With HSE06, we obtain for 2H-BaNiO3 [P63/mmc] a theoretical band gap of 3.25 eV.
With r2SCANh, we obtain for Y4Ta12O35Se [P1] (no spin) a theoretical band gap of 2.72 eV.
With HSE06, we obtain for LiInN [#164] a theoretical band gap of 1.57 eV.
Calculations on Ag2Mg3Te4 [#215] with G0W0 with spin-orbit coupling yield a theoretical band gap of 1.92 eV.
Calculations on Cs3BiO4 [#62] with HSE06 yield a theoretical band gap of 3.61 eV.
Calculations on Sr4PtO6 [#64] with HSE06 yield a theoretical band gap of 4.02 eV.
With HSE06, we obtain for RbScCr2O8 [#62] a theoretical band gap of 4.00 eV.
Calculations on BiIrS [P213] with DD-r2SCANH with spin-orbit coupling yield a theoretical band gap of 1.02 eV.